| Crystal | Symmetry | System | Functional | Calculated smallest direct gap [eV] |
|---|---|---|---|---|
| KCNS | Pbcm | +3% uniaxial strain along [100] | HSE06@PBE | 5.304 |